Compound  Symmetry  System  Method  Result
Al1 Rb1 S2  Ama2  -  DFT (PBEsol)  median optical excitation energy 6.961 eV; ΔE relative to Immm -2.11 meV/atom
akimotoite (magnesium metasilicate)  -  biaxially strained by +3% in the (112̄0) plane  TASK  median optical excitation energy 15.97 eV
Cs3 F1 S1  Pm3̄m  lattice parameters set to Rb₃SF values  DFT (PBEsol)  median optical excitation energy 6.524 eV
NaCuSe  Cmme  -2% biaxial strain in the (001) plane  HSE06+BSE  median optical excitation energy 4.728 eV
Ge2 Hf1 O8 Ti1  I4̄  biaxially strained by +0.8% in the (001) plane  r2SCAN meta-GGA  median optical excitation energy 7.824 eV; total energy per atom referenced to zero strain 1.840 meV/atom; average in-plane stress (tensile positive) 4.042 GPa
orthorhombic silver aluminate  -  under biaxial strain of +1% in the (001) plane, other dimensions fixed  DFT (PBEsol)  median optical excitation energy 7.107 eV; total energy per atom referenced to zero strain 1.602 meV/atom; average in-plane stress (tensile positive) 2.362 GPa
Mg4SSe2Te  C2  -  mBJ  median optical excitation energy 6.960 eV
chalcopyrite cadmium tin arsenide  -  under biaxial strain of +1.5% in the (110) plane, other dimensions fixed  mTASK  median optical excitation energy 3.578 eV
AgAlGeS4  I-4  +1% uniaxial strain along [001]  TASK  median optical excitation energy 7.435 eV
Cl6 Mg2 Pb1  P3̄1m  applied [11̄00]–[112̄0] shear of +3.38%  r2SCAN meta-GGA  median optical excitation energy 9.754 eV; total energy per atom referenced to zero strain 1.567 meV/atom; shear stress component 0.595 GPa
Ge1 O8 Pb5  P1̄  lattice parameters set to SnPb₅O₈ values  rev-vdW-DF2  median optical excitation energy 4.882 eV
W2AlInS8  Cm  -  HSE06+BSE  median optical excitation energy 2.796 eV
Sn3PbO8  Pm  -2% biaxial strain in the (001) plane  DFT-LDA  median optical excitation energy 6.596 eV
La3Cu3Sb4  I-43d  -  r2SCAN meta-GGA  median optical excitation energy 2.409 eV
Ca4 O2 Se1 Te1  Amm2  -  DFT (PBEsol)  median optical excitation energy 5.408 eV
O4 Rb3 Re1  Imm2  [001] axis strained uniaxially by +2.4%  r2SCAN meta-GGA  median optical excitation energy 7.189 eV; total energy per atom referenced to zero strain 0.898 meV/atom; stress along the uniaxial loading direction (positive for tension) 0.666 GPa
K2SnCl4I2  I4/mmm  on the lattice of Rb2SnCl4I2  DFT (PBEsol)  median optical excitation energy 7.125 eV
pyrochlore bismuth stannate  Fd3̄m  -  TASK  median optical excitation energy 7.602 eV
Ag1 H4 N1 Se4 W1  I4̄  -  TASK  median optical excitation energy 4.738 eV
fcc Ar  Fm-3m  -  rVV10  median optical excitation energy 14.53 eV
Ca1 Cd1 O6 Se1 Zn1  R3  -  r2SCAN meta-GGA  median optical excitation energy 9.441 eV
Xe  Im-3m  -  r2SCAN+D4  median optical excitation energy 10.84 eV
O6 S2 Ti1  P3̄m1  -  HSE06+BSE  median optical excitation energy 5.212 eV
silver gallium oxide (AgGaO₂)  Pna2₁  biaxially strained by +1% in the (100) plane  r2SCAN meta-GGA  median optical excitation energy 6.657 eV; total energy per atom referenced to zero strain 1.077 meV/atom; average in-plane stress (tensile positive) 1.395 GPa
Bi1 O3 Sr1  P2₁/c  -  DFT (PBEsol)  median optical excitation energy 2.882 eV
Pb3HgSSe3  Pm  on the lattice of Cd3HgSSe3  r2SCAN meta-GGA  median optical excitation energy 3.345 eV
orthorhombic CsPbBr3  Pnma  -  r2SCAN meta-GGA  median optical excitation energy 6.380 eV
ordered Hf₀.₂₅Zr₀.₇₅O₂  P422  -  r2SCAN meta-GGA  median optical excitation energy 8.809 eV
F5 H1 Hf1 K2  Amm2  pressure: 8 GPa  DFT (PBEsol)  median optical excitation energy 12.12 eV
Ba2Bi2O7  C2/m  -  DFT (PBEsol)  median optical excitation energy 5.107 eV
germanium selenide (GeSe)  I4/mmm  -  TASK  median optical excitation energy 1.867 eV
Cu1 Nb1 O3  P2₁/c  under biaxial strain of +2% in the (001) plane, other dimensions fixed  HLE16  median optical excitation energy 3.777 eV